When CH3 adsorbed on TiN(111), with a full layer of NH in the places of the next N (coverage 1.08 per nm², intact) is calculated with vdW-DF2 (remark: an idealized termination; at best metastable, as a reacted form is lower in r2SCAN+rVV10; a bond of the surface opens), the shortest C_ads–N_surf bond distance is 1.46 Å.